Task: estimate the PET-OMat-S (machine-learned potential) result for YRuP (yttrium ruthenium phosphide) (space group #189).
Answer: lowest optical phonon at the zone centre (negative if imaginary) 118.0 cm⁻¹

Task: estimate the DFT-r2SCAN result for Pd2CuSn4 (space group R-3m).
Answer: lowest optical phonon at the zone centre (negative if imaginary) 50.47 cm⁻¹

Task: estimate the DFT-PBEsol result for MgPt5As (magnesium platinum arsenide) (space group #123).
Answer: lowest optical phonon at the zone centre (negative if imaginary) 75.32 cm⁻¹

Task: estimate the MACE-MPA-0 (machine-learned potential) result for gamma′-Ni3Al (space group Pm-3m) (+1.6% biaxial strain in the (001) plane, other dimensions held).
Answer: lowest optical phonon at the zone centre (negative if imaginary) 167.2 cm⁻¹

Q: What does r²SCAN+D3(BJ) give for RbH2I (space group #59)?
A: The lowest optical phonon at the zone centre (negative if imaginary) is -200.8 cm⁻¹.

Task: estimate the PET-OMat-S (machine-learned potential) result for RuNiGaAl intermetallic (space group #47).
Answer: lowest optical phonon at the zone centre (negative if imaginary) 133.3 cm⁻¹

Q: What does GAM give for In2Al2NSb3 (space group #115)?
A: The lowest optical phonon at the zone centre (negative if imaginary) is 40.55 cm⁻¹.

Task: estimate the DFT-PBEsol result for Bi3O4Br (space group #123).
Answer: lowest optical phonon at the zone centre (negative if imaginary) 55.24 cm⁻¹, mean electronic relative permittivity 6.840, long-wavelength refractive index (mean over directions) 2.615 and birefringence (extraordinary less ordinary index) -0.193

Q: What does DFT-PBEsol give for TiIrCoIn (space group F-43m)?
A: The lowest optical phonon at the zone centre (negative if imaginary) is 160.8 cm⁻¹.

Task: estimate the PET-OMAD-S (machine-learned potential) result for Mo3B4 (molybdenum boride) (space group #71).
Answer: lowest optical phonon at the zone centre (negative if imaginary) 138.4 cm⁻¹

Task: estimate the PET-MAD-S 1.6 (machine-learned potential) result for Zr2InAl intermetallic (space group #123) (+0.5% (100) biaxial strain).
Answer: lowest optical phonon at the zone centre (negative if imaginary) 97.71 cm⁻¹

Task: estimate the DFT-r2SCAN result for Ba2HfS4 (barium hafnium sulfide) (space group #139).
Answer: lowest optical phonon at the zone centre (negative if imaginary) 57.72 cm⁻¹, mean electronic relative permittivity 6.086 and long-wavelength refractive index (mean over directions) 2.467